{"compound": "D024 HfPt3", "space_group": "P63/mmc, hexagonal", "method": "r2SCAN with spin–orbit coupling", "remark": "The undoped crystal's own electrons and holes change the coefficient by 10 μV/K or more up to 10²⁰ per cm³ at 300 K, up to 10²¹ at 600 K and up to 10²¹ at 900 K, and the second set's often at heavier doping and lower temperature too. Those values, of which some even have their sign reversed, hang on the overlap, and on giving electrons and holes the same relaxation time", "thermopower of the undoped material at 300 K assuming DOS-proportional scattering [μV/K]": 6, "thermopower of the undoped material at 600 K assuming DOS-proportional scattering [μV/K]": 0, "thermopower of the undoped material at 900 K assuming DOS-proportional scattering [μV/K]": -6}
{"compound": "Ca4N2S", "space_group": "Cmcm", "method": "HSE06 with spin–orbit coupling", "thermopower of the undoped material at 900 K assuming DOS-proportional scattering [μV/K]": -1026}
{"compound": "AgSnAsTe3", "space_group": "P21/m", "method": "r2SCAN with spin–orbit coupling", "remark": "The undoped crystal's own electrons and holes change the coefficient by 10 μV/K or more up to 10¹⁹ per cm³ at 600 K and up to 10²⁰ at 900 K, and the second set's often at heavier doping and lower temperature too. Those values, of which some even have their sign reversed, hang on the gap, and on giving electrons and holes the same relaxation time. r2SCAN usually makes a gap too narrow. HSE06 gives these bands a gap of 0.53 eV", "thermopower of the undoped material at 300 K assuming DOS-proportional scattering [μV/K]": -80}
{"compound": "ScInSe3", "space_group": "Cmc21", "method": "HSE06 with spin–orbit coupling", "thermopower of the undoped material at 600 K assuming DOS-proportional scattering [μV/K]": 129}
{"compound": "TlScS2", "space_group": "P63/mmc, hexagonal", "method": "HSE06 with spin–orbit coupling", "thermopower of the undoped material at 600 K assuming DOS-proportional scattering [μV/K]": 1061}
{"compound": "InS", "space_group": "P63/mmc", "method": "r2SCAN with spin–orbit coupling", "thermopower of the undoped material at 600 K assuming DOS-proportional scattering [μV/K]": -1027}
{"compound": "LiBa2Si3", "space_group": "Fddd, orthorhombic", "method": "HSE06 with spin–orbit coupling", "thermopower of the undoped material at 900 K assuming DOS-proportional scattering [μV/K]": 0}
{"compound": "AgCu2SbSe4", "space_group": "I-42m, tetragonal", "method": "HSE06 with spin–orbit coupling", "thermopower of the undoped material at 300 K assuming DOS-proportional scattering [μV/K]": -440, "thermopower of the undoped material at 600 K assuming DOS-proportional scattering [μV/K]": -211, "thermopower of the undoped material at 900 K assuming DOS-proportional scattering [μV/K]": -146}
{"compound": "AsTeSe3", "space_group": "P21/m, monoclinic", "method": "r2SCAN with spin–orbit coupling", "remark": "The undoped crystal's own electrons and holes change the coefficient by 10 μV/K or more up to 10²¹ per cm³ at 300 K, up to 10²¹ at 600 K and up to 10²¹ at 900 K, and the second set's often at heavier doping and lower temperature too. Those values hang on the overlap, and on giving electrons and holes the same relaxation time. r2SCAN can close a real gap. HSE06 gives these bands no gap", "thermopower of the undoped material at 300 K assuming DOS-proportional scattering [μV/K]": 3}
{"compound": "Li8Pb3", "space_group": "R-3m, rhombohedral", "method": "HSE06 with spin–orbit coupling", "thermopower of the undoped material at 300 K assuming DOS-proportional scattering [μV/K]": -1, "thermopower of the undoped material at 600 K assuming DOS-proportional scattering [μV/K]": -2}
{"compound": "Hf2TiS6", "space_group": "C2/m", "method": "r2SCAN with spin–orbit coupling", "remark": "The undoped crystal's own electrons and holes change the coefficient by 10 μV/K or more up to 10¹⁸ per cm³ at 600 K and up to 10¹⁹ at 900 K, and the second set's often at heavier doping and lower temperature too. Those values hang on the gap, and on giving electrons and holes the same relaxation time. r2SCAN usually makes a gap too narrow. HSE06 gives these bands a gap of 1.28 eV", "thermopower of the undoped material at 300 K assuming DOS-proportional scattering [μV/K]": 201}
{"compound": "GaGeS", "space_group": "R-3m", "method": "HSE06 with spin–orbit coupling", "thermopower of the undoped material at 300 K assuming DOS-proportional scattering [μV/K]": -926}
{"compound": "YAgSe2", "space_group": "P212121, orthorhombic", "method": "HSE06 with spin–orbit coupling", "thermopower of the undoped material at 900 K assuming DOS-proportional scattering [μV/K]": 818}
{"compound": "In3AlF6", "space_group": "Fmmm", "method": "r2SCAN with spin–orbit coupling", "remark": "The undoped crystal's own electrons and holes change the coefficient by 10 μV/K or more up to 10¹⁸ per cm³ at 900 K, and the second set's often at heavier doping and lower temperature too. Those values hang on the gap, and on giving electrons and holes the same relaxation time. r2SCAN usually makes a gap too narrow. HSE06 gives these bands a gap of 1.75 eV", "thermopower of the undoped material at 600 K assuming DOS-proportional scattering [μV/K]": -146}
{"compound": "AgScS2", "space_group": "P-3m1, trigonal", "method": "r2SCAN with spin–orbit coupling", "remark": "The undoped crystal's own electrons and holes change the coefficient by 10 μV/K or more up to 10¹⁸ per cm³ at 900 K, and the second set's often at heavier doping and lower temperature too. Those values hang on the gap, and on giving electrons and holes the same relaxation time. r2SCAN usually makes a gap too narrow. HSE06 gives these bands a gap of 1.91 eV", "thermopower of the undoped material at 600 K assuming DOS-proportional scattering [μV/K]": 68, "thermopower of the undoped material at 900 K assuming DOS-proportional scattering [μV/K]": -59}
{"compound": "AgMnO4", "space_group": "P21/c, monoclinic", "method": "HSE06 with spin–orbit coupling", "thermopower of the undoped material at 600 K assuming DOS-proportional scattering [μV/K]": 571}